DFT results

CuMnF5 (P-1) by r²SCAN => average volume per atom 12.5 Å³ per atom
NpRuZn (Imma) by GGA-PBE => average volume per atom 17.1 Å³ per atom
CsH3IF3 (R3) by GGA-PBE => net magnetization 0.00 μB per atom
LaFe3Si (P4/nmm) by GGA-PBE => net magnetization 0.00 μB per atom
ordered Ba0.25Sr0.75O (Pm-3m) by G0W0@r2SCAN, before the exciton => one-shot GW bandgap before subtracting the exciton binding energy 4.64 eV
Hf2CoAs (P21/m) by r²SCAN => ρ_calc 11.96 g/cc, energy above the convex hull of competing phases 26 meV/atom, cohesive energy E_c 5.84 eV atom⁻¹, D(E_F) 0.55 per eV per atom
Li2V(PO4)F2 (C2), element: Li by r2SCAN+U => average binding energy of the Li atoms 4.32 eV atom⁻¹, average voltage for full Li extraction 4.32 V, volume expansion on Li insertion, relative to the empty host 11.3 %, decomposition energy after full lithium extraction (negative if stable) 80 meV/atom, theoretical specific energy as a cathode material for lithium batteries 1169 Wh/kg
SrAu2 (P6/mmm) by r²SCAN => heat of formation -0.79 eV atom⁻¹
EuBr2 (P42/mnm) by r²SCAN => heat of formation -2.29 eV atom⁻¹; vs measured: EuBr2 (tetragonal, P4/n): formation enthalpy -719.6 kJ/mol (298.15 K)
ThOs4As12 (Im-3) by r²SCAN => ρ_calc 10.02 g/cc, energy above the convex hull of competing phases -28 meV/atom, cohesive energy E_c 4.73 eV atom⁻¹
Hg4SiO4 (I41/a) by r²SCAN => calculated band gap 1.85 eV
U3Rh3Ga8 (Imm2) by r²SCAN => net magnetization 0.00 μB per atom